DFT results

At the transition-state theory on optB88-vdW//r2SCAN+rVV10 level, the reaction Mo(NMe2)4 → Mo(NMe2)3* + NMe2* (Mo(NMe2)4 = tetrakis(dimethylamido)molybdenum) on bare TiN(100) slab (1.16 nm² supercell, gas pressure 10 Pa) (remark: r2SCAN+rVV10 missed its lab check on sticking probabilities; a higher saddle may lie on the way; a structure isn't fully relaxed; crowded by its periodic images; the path was followed in a higher electronic state; the product can fall back, so it assumes a further step that takes 1 s; with estimated vibrations) shows a log10 of the net rate per site in s⁻¹, ignoring competing reactions (150 °C) of 0.6, a log10 of the net rate per site in s⁻¹, ignoring competing reactions (250 °C) of 0.2, a log10 of the net rate per site in s⁻¹, ignoring competing reactions (350 °C) of 0.0 and a log10 of the net rate per site in s⁻¹, ignoring competing reactions (450 °C) of -0.3.
At the DLPNO-CCSD(T)/CBS//B3LYP-D4 plus ωB97M-V/SMD solvation level, the aqueous-phase reaction between H2O and Ge(OH)3(SiH3) forming Ge(OH)4 and SiH4 (undissociated solutes at 1 mol L⁻¹ in pure water, no explicit solvent molecules) (remark: checked against only a few measurements) shows a Gibbs energy of reaction at 25 °C of -27.9 kJ/mol.
At the r2SCAN+rVV10 level, a dangling bond on an N atom bonded to two Si, near Si3N4/polar-Al0.25Ga0.75N interfaces (2.4 Å into the amorphous Si3N4 from interface 2, the N face, (000-1), of Al0.25Ga0.75N against Si3N4, total charge 0, reaction: N• + H2 → N-H + H) (remark: one path at one site in one model; an end point may not be fully relaxed; not checked against measurements) shows a forward barrier of 0.92 eV.
According to r2SCAN + T-matrix and Boltzmann transport, the C_Ga defect in beta-Ga2O3 (C2/m) (carbon shifted off the tetrahedral gallium site on relaxation, defects of charge +1 at 1 × 10²⁰ cm⁻³, scattering by free electrons and holes ignored) (remark: this method missed its lab check on dopants that give free carriers; the defect's scattering is probably a little low; the longest shear waves are probably too slow) has a mean phonon-defect scattering rate from the force-constant change alone (1 THz) of 0.77 ns⁻¹.
At the r2SCAN meta-GGA level, bcc Mo(110) under a thin melt-quenched Al2O3 layer (layer of 49 atoms per nm², mean of 2 samples, 112 Å² surface cell) (remark: not checked against measurements; a learned potential made the layer) shows a fraction of reflected electrons that keep their in-plane wavevector of 0.40 and a fraction of electrons reflected into another band of 0.37.
At the rev-vdW-DF2 level, solid Ni(C12H28NP2SeTe)2 (C12H28NP2SeTe has SMILES CC(C)P(=[Se])(N=P([Te-])(C(C)C)C(C)C)C(C)C) (molecular crystal, space group P-1, 1 formula unit per primitive cell) (remark: this method missed its lab check on differences between like compounds; probably too high, as the crystal has no thermal expansion or disorder; a very soft mode may overstate the entropy and pressure) shows a sublimation entropy at 298 K and 1 bar of 300 J/(mol K).
At the LC-ωPBE-D3(BJ)/SMD//B3LYP-D4 level, oxidative attack by H2O2 on the Si–H bond of SiH2F-H in water (3 additional explicit water molecules, 1 M etchant, stepwise oxidation, alternative to the lowest pathway found) (remark: this method missed its lab check; rough, as a constrained structure stands in for a saddle) shows a Gibbs energy barrier at 25 °C (largest rise from the reactants or any minimum reached first) of 121.8 kJ/mol.
According to r2SCAN meta-GGA, a Ti atom (bonded to 4 N at 2.00 to 2.12 Å and 1 O at 2.17 Å; 2.3 Å from the defect's centre; in the electrode's outer plane) at an N vacancy (in the electrode's outer plane) in a stack of amorphous HfO2 between TiN(001) electrodes (remark: one small model of the interface; the stack has a lower, rebuilt form) has a Bader charge of Ti (ground state) of 1.68 e.
At the ωB97M-V//ωB97X-D3(BJ) level, the gas-phase DEA reaction As(O)H + e⁻ → AsO⁻ + H (remark: not checked against measurements) shows a thermochemical threshold energy at 0 K of 1.20 eV.
At the ωB97M-V//ωB97X-D3(BJ) level, gaseous GeH2(OH) (name: dihydrido(hydroxo)germanium) shows a Ge 4p share of the orbital emptied by vertical ionization of 57 %, a O 2p share of the orbital emptied by vertical ionization of 14 %, a Ge 4s share of the orbital emptied by vertical ionization of 13 %, a H 1s share of the orbital emptied by vertical ionization of 12 %, a share of the orbital emptied by vertical ionization that lies outside the free atoms' occupied shells of 4 % and a root-mean-square radius of the orbital emptied by vertical ionization of 1.6 Å.
According to LAK on r2SCAN geometries, a Ga atom (with a share of the trapped electrons; neighbours O at 1.89, 1.95, 2.00 and 2.02 Å; nearest metal Ga at 2.57 Å; 1.74 Å from the defect) at an O vacancy (charge 0; the missing O was bonded to 3 Ga; nearest metals Ga at 1.6 Å, Ga at 1.7 Å, Ga at 2.4 Å, Ga at 2.8 Å and Zn at 3.1 Å) in amorphous gallium zinc oxide with an atomic Ga:Zn ratio of 2:1 (remark: such values missed their lab check; a learned potential made the glass; includes a lasting rearrangement of the glass) has a quadrupole coupling C_Q of ⁷¹Ga of 18.8 MHz and a field-gradient asymmetry η of 0.29.
According to r2SCAN meta-GGA, wurtzite AlN with Lu on 16.7% of the cation sites ((0001) film at 0% biaxial strain, one quasi-random Al40Lu8N48 cell, uniform polarization reversal through the layered hexagonal structure) (remark: not checked against measurements) has a switching barrier of 386.7 meV per formula unit, an energy of the reversed state relative to the start, with the dopants left in place of 2.9 meV per formula unit and a spontaneous polarization (half the charge switched along c) of 121.8 μC/cm².
At the rev-vdW-DF2 level, hexafluorobutadiene adsorbed on bare NiSi(010), in the setting Pnma, whose b is the shortest axis (undissociated, 0.89 molecules/nm²) (remark: may include a relaxation of the slab itself; the thin slab distorts; the surface is metastable, as it has a lower form; at best metastable, as a reacted form is lower in r2SCAN+rVV10) shows a shortest bond from adsorbate C to surface Si of 1.98 Å.
According to BEEF-vdW on rev-vdW-DF2 geometries, an ordered monolayer of the thiol C6H5F9S (R-SH → RS* + H*, R = 1H,1H,2H,2H-perfluorohexyl, H* on a surface anion) on unmodified HfO2(-111) in the monoclinic phase (remark: this kind of calculation missed its lab check; at one density or more, protons moved, so the layer isn't quite the equation's product) has a packing density with the lowest energy per molecule (out of 2.29 and 3.44) of 2.29 molecules/nm².
At the PBEsol on r2SCAN geometries level, 1/3[-12-10](10-10) slip in SiC (P63mc) (narrowly spaced planes, interplanar spacing 0.89 Å) (remark: not checked against measurements) shows a unstable stacking fault energy (also relaxed sideways) of 3793 mJ/m².
At the rev-vdW-DF2//r2SCAN+rVV10 level, the reaction Zn* + F* + SiCl4(g) → ZnCl* + SiFCl3(g) at a top Zn atom (originally bonded to 4 F and 1 O) on fluorinated wz-ZnO(10-10), 11.9 F nm⁻² (in-plane supercell area: 1.34 nm2) (remark: not checked against measurements; the surface is metastable, as it has a lower form) shows a reaction energy of the ligand's uptake of -1.03 eV.
At the rev-vdW-DF2 level, CCCHCC on a ScSi(010) surface terminated by both Sc and Si atoms (indexed with c < a < b) shows a shortest bond from adsorbate C to surface Si of 1.95 Å, a shortest bond from adsorbate C to surface Sc of 2.18 Å, a longest C-C bond length within the adsorbate of 1.41 Å and a C-H bond length within the adsorbate of 1.10 Å.
At the PBEsol on HSE06 geometries level, the Mn_i defect in diamond cubic Si (charge +2, spin 5/2, about Td symmetry, nucleus: Si with 4 Si at 2.35 to 2.43 Å and 1 Mn at 2.48 Å, 2.48 Å from the atom with the most spin, mean of 4 alike) shows a net spin on the atom (in its Voronoi cell) of 0.095 electrons.
At the r2SCAN+rVV10 level, P42/nmc tetragonal Hf0.75Zr0.25O2, Sr on 3.12% of cation sites, compensating O vacancies on 1.56% of O sites (stress-free, Hf23Zr8SrO63 SQS supercell, one configuration) (remark: not checked against measurements; the tetragonal cell is distorted, and is tetragonal only on average) shows a shortest edge of the pseudocubic cell of 5.093 Å, a middle edge of the pseudocubic cell of 5.101 Å and a longest edge of the pseudocubic cell of 5.134 Å.
According to HSE06 on r2SCAN geometries, a Zn atom (bonded to 4 O; 3.43 Å from the defect) at interstitial H (charge -1; as H on metal; nearest metals Zn at 1.8 Å, In at 1.8 Å, Ga at 2.6 Å, Zn at 2.9 Å and Zn at 3.0 Å) in amorphous indium gallium zinc oxide with an atomic ratio of In:Ga:Zn = 1:3:2 (remark: such values missed their lab check; a learned potential made the glass; usually not the lowest form at this charge) has a quadrupole coupling C_Q of ⁶⁷Zn of 26.3 MHz.
At the HISS level, a Si dangling bond (backed by two Si and one O) near the interface of SiO2 on Si(001) (model 3) (0.8 Å from interface 2 on the Si side) (remark: one site in one model; the same calculation in HSE06 failed its lab check) shows an effective correlation energy U (charge 0) of 1.04 eV.
According to DFT (PBEsol), the Ar_i defect in β-Si3N4 (P63/m) (in the lowest-energy configuration along its migration path) (remark: not checked against measurements) has a lowest principal value of the elastic dipole (positive if it expands the crystal) (charge 0) of -0.6 eV, a middle principal value of the elastic dipole (positive if it expands the crystal) (charge 0) of 10.7 eV and a highest principal value of the elastic dipole (positive if it expands the crystal) (charge 0) of 10.7 eV.
According to rev-vdW-DF2, an ordered monolayer of the carboxylic acid C11H5F17O2 (R-COOH → RCOO* + H*, R = 1H,1H,2H,2H-perfluorodecyl, H* on a surface anion) on bare α-Al2O3(0001) (3.41 molecules per nm², 2 per cell) (remark: not checked against measurements; includes a rearrangement of the surface) has a reaction energy per molecule (from the uncoated surface and the gas, negative if favourable) of -2.93 eV and a reaction energy per area (from the uncoated surface and the gas, negative if favourable) of -10.0 eV/nm².
According to LC-ωPBE-D3(BJ)/SMD//B3LYP-D4, the aqueous cleavage of the In-P bond of In(OH)2(H2O)-PH2 (a cluster model of InP) by water (1 further explicit water, in pure water, hydrolysis) (remark: this method missed its lab check; the change with temperature is unreliable; the metal has fewer neighbors than in many solids, so may react far more easily than its film; the metal may hold too few waters; ωB97M-V's barriers on metals are below measured ones) has a log10 of the Eyring rate per bond in s⁻¹ (80 °C, in pure water) of -0.6 and a log10 of the Eyring rate per bond in s⁻¹ (160 °C, in pure water) of 0.5.
At the RPBE + harmonic transition-state theory on rescaled r2SCAN geometries and vibrations level, H migration by the interstitial mechanism in TiC (Fm-3m) (no tunneling) (remark: not checked against measurements; most of the impurity would be trapped at vacancies, so a measured diffusivity would be lower) shows a log10 of the diffusivity in m²/s (100 °C) of -11.1, a log10 of the diffusivity in m²/s (400 °C) of -9.0, a log10 of the diffusivity in m²/s (800 °C) of -7.9, an activation energy of diffusion (Arrhenius slope at 400 °C) of 0.37 eV and a log10 of the diffusion prefactor D0 in m²/s (400 °C) of -6.2.
According to ωB97M-V/SMD//B3LYP-D4, the aqueous cleavage of the Si-O bond of Si(OH)2-O in the ring Si(OH)2O(SiH2O)2 (a cluster model of strained SiO2) by water (helped by H3PO4) (explicit solvation by 3 further H2O, 1 mol dm⁻³ etchant, by an associative mechanism) (remark: this method missed its lab check) has a Gibbs energy of the reactant complex relative to the separated reactants (25 °C) of 28.0 kJ/mol, a Gibbs energy of the first transition state relative to the separated reactants (Si-O forms, 25 °C) of 67.3 kJ/mol, a Gibbs energy of the first intermediate relative to the separated reactants (adduct, 25 °C) of 64.9 kJ/mol, a Gibbs energy of the second intermediate relative to the separated reactants (adduct, 25 °C) of 71.4 kJ/mol, a Gibbs energy of the third transition state relative to the separated reactants (Si-O breaks and H transfer, 25 °C) of 83.0 kJ/mol and a Gibbs energy of the product complex relative to the separated reactants (25 °C) of 14.6 kJ/mol.
At the ωB97M(2)//PBE0-D3(BJ) level, the gas-phase reaction AlH2Et → AlHEt + H (remark: not checked against measurements) shows a bond dissociation enthalpy at 298 K of 356.0 kJ/mol.
According to B3LYP-D4/C-PCM, the Ti(OH)2F-OTi(OH)3 cluster model of TiO2 at the second transition state of Ti–O cleavage by HF(aq) with H3O⁺(aq) (3 further explicit waters, etchant at 1 mol/L, its parts already together, a path on which the metal first binds the new group; at this point: H transfer) has a Ti-O distance (bond to the leaving group) of 1.996 Å and a magnitude of the imaginary frequency of 787 cm-1.
According to RPBE//rev-vdW-DF2, the reaction CuCl* → Cu* + Cl* on Al-terminated θ-CuAl2(001) precovered with 4.1 CH3 per nm² (periodic surface cell of 1.46 square nanometres) (remark: the surface itself rearranges; an adsorbed state may be short-lived; it may split as it lands; no saddle, as the path falls straight to the products) has an energy of the proposed path's top above the adsorbed reactant of 0.08 eV.
At the r2SCAN+rVV10 level, a cluster of 6 Co atoms on α-cristobalite SiO2(101) with 4.9 surface F per nm² (lowest-energy geometry found, no chemical reaction with the support) (remark: this method missed its lab check; the reference is hcp Co, though this method puts fcc lower) shows an energy per atom relative to the bulk metal of 2.32 eV.
At the B2GP-PLYP-D3(BJ)//ωB97X-D3(BJ) level, dissociative electron ionisation of an isolated PdI2 molecule into PdI⁺, atomic iodine and 2 outgoing electrons (remark: not checked against measurements; includes a large, rough spin-orbit shift; a ground state's spin is unsure) shows a thermochemical threshold energy at 0 K of 10.57 eV.
At the r2SCAN+rVV10 level, pseudomorphic Ta on clean MgO(100) (2 ML) shows a work function of 4.86 eV, a shortest distance from the first layer to substrate O of 2.37 Å, a Bader charge per atom of the first layer of 0.01 e, a magnitude of the top layer's Hirshfeld spin moment per atom of 0.00 μB and a top layer's d-band centre relative to the Fermi level of 1.00 eV.